{"formula": "LuFe2O4", "sg": "R-3m", "xc": "DFT-r2SCAN", "m_spin(Fe) [Bohr magnetons]": 3.56}
{"formula": "K₃Ta₂AsS₁₁", "sg": "Cc", "xc": "vdW-DF-cx", "E_form [eV atom⁻¹]": -0.90}